| Compound | Case | Functional | Remark | Ru 3d5/2 BE (vs. E_F, one-point calibration to experiment) [eV] | Ru 3d5/2 CLS relative to the substrate component [eV] | Initial-state term of ΔE_B(Ru 3d5/2) relative to the substrate line [eV] | Final-state (screening) contribution to the Ru 3d5/2 binding energy shift from the substrate line [eV] |
|---|---|---|---|---|---|---|---|
| H/Ru(0001) (1 ML, fcc hollow) | surface Ru atom (bonded to 4 H and 9 Ru, and to Si of the adsorbate; 0.3 Å above the adsorbate-free surface's top heavy atom; one of 2 alike) beside intact adsorbed SiH2(NEt2)2, adsorption density 0.63 nm⁻² | r2SCAN ΔSCF on r2SCAN+rVV10 geometries | its lab check passed, but had no case like this; at best metastable, as a reacted form is lower | 279.97 | -0.02 | -0.15 | 0.13 |